NaBaSb [P-62m]; BEEF-vdW; density: 4.30 g/cm³